Crystal & Space group & System & Theory & Defect's donor level by HSE06, below the conduction-band bottom [eV] & Defect's acceptor level by HSE06, above the valence-band top [eV] & Defect's deepest level by HSE06, from the nearer band edge [eV] \\
\hline
ordered MgSe$_{0.75}$S$_{0.25}$ & R3m & As atom occupying a Mg lattice site (As$_{Mg}$) & the study of a defect in HSE06 (with r2SCAN+rVV10's lattice and size correction) & 1.46 & 2.74 & 1.46 \\